{"compound": "ZrTiZnN", "space_group": "P2/m", "method": "r²SCAN+rVV10", "formation energy [eV per atom]": -1.09}